Computed values

Calculations on TiSi2O6 in Cc with r2SCAN (remark: doubtful: it includes the strain energy of another functional's geometry) yield a mixing enthalpy with respect to C2/c SiO2 and C2/c TiO2 of 18.66 meV/atom.
Calculations on Ti2SiO6 in Cc with MACE-MPA-0 (machine-learned potential) yield a mixing enthalpy with respect to C2/c SiO2 and C2/c TiO2 of 18.58 meV/atom.